DFT results

compound & space group & system & theory & remark & substitution energy E_sub [eV] \\
\hline
rhombohedral Sb2Te3 & R-3m & Li substituting for Sb, 1 in 14 & r2SCAN+rVV10 & - & -1.0 \\
La2Pd4GaAs3 & C222 & In-for-Pd substitution (site 3 of 3), substitution level 1/12 & PBEsol & - & 1.6 \\
InSb-I & - & Ta-for-In substitution, substitution level 1/16 & r2SCAN & doubtful & 2.5 \\
HfZr2CN2 & I4/mmm & O-for-C substitution, substitution level 1/5 & HSE06 & - & -2.6 \\
HfZr5TiN7 & Cm & Cl-for-N substitution (site 2 of 7), substitution level 1/21 & r2SCAN & doubtful & 2.8 \\
TiPtSi & Pnma & Nb-for-Ti substitution, substitution level 1/8 & LDA & doubtful: it includes the strain energy of another functional's geometry & 0.6 \\
Ti2InN MAX phase & - & Co-for-Ti substitution, substitution level 1/16 & r2SCAN & - & 2.6 \\
RbI3 & Pnma & Cs-for-Rb substitution, substitution level 1/8 & HSE06 & doubtful: it includes the strain energy of another functional's geometry & -0.2 \\
kesterite Cu2ZnGeS4 & - & W-for-Zn substitution, substitution level 1/4 & MS0 & doubtful: it includes the strain energy of another functional's geometry & 3.6 \\
Zn4Se3Te & Pmm2 & Sb substituting for Te, 1 in 4 & r2SCAN+D3(BJ) & - & 1.6 \\
InGaNAs & Pmc21 & O-for-N substitution, substitution level 1/8 & HSE06 & doubtful: it includes the strain energy of another functional's geometry & -1.9 \\
L12 TaRh3 & Pm-3m & Sn substituting for Rh, 1 in 24 & HSE06 & - & 0.5 \\